r2SCAN+rVV10 predicts that 1T-niobium ditelluride has a V$_{zz}$ at the Nb nucleus of -7.88 ×10²¹ V/m², an asymmetry parameter η of the Nb EFG tensor of 0.00, a magnitude of C$_Q$(Nb) of 61.0 MHz, a highest NQR transition frequency for Nb of 10.2 MHz, a V$_{zz}$ at the Te nucleus of -12.2 ×10²¹ V/m² and an asymmetry parameter η of the Te EFG tensor of 0.00.

r²SCAN predicts that SrFeAuP (P4/nmm) has a logarithmic derivative of the magnetic moment with respect to volume of 0.89 and a bulk modulus B of 68.8 GPa.

r²SCAN predicts that CaYbH2Cl2 (P4mm) has an in-plane electron effective mass m*$_{ab}$ of 0.52 m_e and an electron effective mass along [001] of 1.1 m_e.

r²SCAN predicts that Mn3YB2 (P6/mmm, hexagonal) has a V$_{zz}$ at the B nucleus of -0.48 ×10²¹ V/m², an asymmetry parameter η of the B EFG tensor of 0.00, a magnitude of C$_Q$(B) of 0.475 MHz and a highest NQR transition frequency for B of 0.237 MHz.

r2SCAN+rVV10 predicts that CsLi$_2$Ca$_2$Br$_7$ (I4/mmm) has an in-plane electron effective mass m*$_{ab}$ of 0.57 m_e and an electron effective mass along [001] of 1.0 m_e.

r²SCAN gives Fr$_2$NaAlP$_2$ (Ibam) a r2SCAN E$_g$ w/o SOC of 1.75 eV.

r²SCAN gives Cs4K2Cd2O (C2/m) an E$_f$ of -0.3 eV atom⁻¹.

r²SCAN gives Ba$_2$Zn$_5$Si (Cmcm) an absorption cross section per unit volume of a small sphere in water from 400 to 700 nm of 20 μm²/μm³ and an absorption cross section per unit volume of a small sphere in water from 700 to 1350 nm of 4.9 μm²/μm³.